At the HSE06 level, a (100) slab of InAl₈ (#139) (thickness t = 17.6 Å) shows a density of states N(E) averaged over approximately EF ± 0.2 eV of 0.365 states/eV per atom.
According to HISS, the (110) surface of NbRuNiAl (F-43m) (6.4 Å film) has a density of states N(E) averaged over approximately EF ± 0.2 eV of 0.381 states/eV per atom.
According to HSE06, vanadium sesquisulfide (V₂S₃) (#167) (remark: doubtful: a missing or small moment may come from starting with too little spin, or none) has a density of states N(E) averaged over approximately EF ± 0.2 eV of 0.253 states/eV per atom.
At the WC level, WMo₂Si₆ (#69) shows a density of states N(E) averaged over approximately EF ± 0.2 eV of 0.079 states/eV per atom.